AlMgAgF$_6$ [P4$_2$/mmc] / r2SCAN meta-GGA / magnetic moment: 0.00 Bohr magnetons per atom